Calculated properties

We ran HSE06 on r2SCAN geometries on a Ga atom (bonded to 4 O; 2.57 Å from the defect) at an O vacancy holding one H (charge -1; as H on metal; the missing O was bonded to 1 In and 2 Ga; nearest metals Ga at 1.6 Å, In at 2.3 Å, Ga at 2.6 Å, Zn at 3.5 Å and Ga at 3.5 Å) in a-InGaZnO4 (low density, 5.53 g/cc) (remark: such values missed their lab check; a learned potential made the glass; metals trap two of the electrons, and in HSE06 such forms are almost never as stable as charge +1; includes a lasting rearrangement of the glass; the sign means little, as η is near 1) and found that its ⁷¹Ga quadrupole coupling constant (C_Q) is -18.1 MHz.
We ran r2SCAN with semicore states on a Ga atom (bonded to 5 O at 1.85 to 1.98 Å) in amorphous Ga2O3 (a-Ga2O3) (quenched structure 2, no defects) (remark: such values missed their lab check; a learned potential made the glass) and found that its ⁷¹Ga quadrupole coupling constant (C_Q) is -6.9 MHz.
When a Ga atom (bonded to 4 O; 2.80 Å from the defect) at interstitial H (charge -1; as H on metal; nearest metals In at 1.8 Å, In at 1.9 Å, Ga at 2.8 Å, In at 3.4 Å and Ga at 3.5 Å) in non-crystalline In–Ga–Zn oxide with [In]:[Ga]:[Zn] = 2:1:1 is calculated with LAK on r2SCAN geometries (remark: such values missed their lab check; a learned potential made the glass; usually not the lowest form at this charge), the ⁷¹Ga quadrupole coupling constant (C_Q) is 18.2 MHz.
When a Ga atom (bonded to 4 O; 2.79 Å from the defect) at an O vacancy (charge 0; the missing O was bonded to 2 In, 1 Ga and 1 Zn; nearest metals In at 1.6 Å, In at 2.0 Å, Zn at 2.5 Å, Ga at 2.8 Å and Zn at 3.6 Å) in non-crystalline In–Ga–Zn oxide with [In]:[Ga]:[Zn] = 5:1:3 is calculated with HSE06 on r2SCAN geometries (remark: such values missed their lab check; a learned potential made the glass), the ⁷¹Ga quadrupole coupling constant (C_Q) is 18.1 MHz.
We ran HSE06 on r2SCAN geometries on a Ga atom (bonded to 4 O at 1.80 to 1.92 Å) in amorphous indium-gallium oxide (1:1 In:Ga) (quenched structure 1, no defects) (remark: such values missed their lab check; a learned potential made the glass) and found that its ⁷¹Ga quadrupole coupling constant (C_Q) is -23.0 MHz.
We ran LAK on r2SCAN geometries on a Ga atom (bonded to 4 O at 1.82 to 1.85 Å) in amorphous indium-gallium oxide (1:2 In:Ga) (quenched structure 2, no defects) (remark: such values missed their lab check; a learned potential made the glass) and found that its ⁷¹Ga quadrupole coupling constant (C_Q) is -11.5 MHz.
We ran r²SCAN on a Ga atom (bonded to 5 O at 1.85 to 2.19 Å) in non-crystalline In–Ga–Zn oxide with [In]:[Ga]:[Zn] = 1:3:2 (quenched structure 1, no defects) (remark: such values missed their lab check; a learned potential made the glass) and found that its ⁷¹Ga quadrupole coupling constant (C_Q) is -14.5 MHz and its EFG tensor asymmetry is 0.55.
We ran LAK on r2SCAN geometries on a Ga atom (bonded to 4 O at 1.84 to 1.92 Å) in non-crystalline In–Ga–Zn oxide with [In]:[Ga]:[Zn] = 2:2:1 (quenched structure 7, no defects) (remark: such values missed their lab check; a learned potential made the glass) and found that its ⁷¹Ga quadrupole coupling constant (C_Q) is -16.7 MHz.
We ran LAK on r2SCAN geometries on a Ga atom (bonded to 4 O at 1.82 to 1.90 Å) in amorphous indium-gallium oxide (2:1 In:Ga) (quenched structure 2, no defects) (remark: such values missed their lab check; a learned potential made the glass) and found that its ⁷¹Ga quadrupole coupling constant (C_Q) is 16.7 MHz.
We ran HSE06 on r2SCAN geometries on a Ga atom (with a share of the trapped electrons; neighbours O at 2.02, 2.06 and 2.12 Å; nearest metal Ga at 2.85 Å; 3.99 Å from the defect) at interstitial H (charge -1; as a hydroxyl; nearest metals Zn at 2.4 Å, Ga at 2.5 Å, Zn at 2.6 Å, Ga at 2.7 Å and Zn at 2.7 Å) in non-crystalline In–Ga–Zn oxide with [In]:[Ga]:[Zn] = 1:2:1 (remark: such values missed their lab check; a learned potential made the glass; it may ionize in a larger cell; metals trap two of the electrons, and in HSE06 such forms are almost never as stable as charge +1) and found that its ⁷¹Ga quadrupole coupling constant (C_Q) is -21.6 MHz and its EFG tensor asymmetry is 0.65.
When a Ga atom (bonded to 4 O; 3.66 Å from the defect) at an O vacancy (charge 0; the missing O was bonded to 1 In and 1 Ga; nearest metals Ga at 1.6 Å, In at 1.7 Å, Ga at 2.8 Å, Zn at 3.0 Å and Ga at 3.7 Å) in non-crystalline In–Ga–Zn oxide with [In]:[Ga]:[Zn] = 1:4:1 is calculated with r²SCAN (remark: such values missed their lab check; a learned potential made the glass), the ⁷¹Ga quadrupole coupling constant (C_Q) is -12.6 MHz and the EFG tensor asymmetry is 0.39.
We ran HSE06 on r2SCAN geometries on a Ga atom (with a share of the trapped electrons; neighbours O at 1.89, 1.91 and 1.95 Å; nearest metal Ga at 2.48 Å; 3.94 Å from the defect) at interstitial H (charge -1; as a hydroxyl; nearest metals Ga at 2.3 Å, Zn at 2.4 Å, Ga at 2.5 Å, Ga at 2.6 Å and Ga at 2.7 Å) in amorphous gallium-zinc oxide (5:1 Ga:Zn) (remark: such values missed their lab check; a learned potential made the glass; metals trap two of the electrons, and in HSE06 such forms are almost never as stable as charge +1; includes a lasting rearrangement of the glass) and found that its ⁷¹Ga quadrupole coupling constant (C_Q) is -25.5 MHz and its EFG tensor asymmetry is 0.39.